Calculated properties

Si located at the Σ5 (001) twist grain boundary of bcc W, substituting for W on the boundary plane, one solute atom per 1.00 nm²
functional: DFT-r2SCAN
remark: this method missed its lab check
solute binding energy relative to a substitutional site in bulk W, negative if bound: -1.63 eV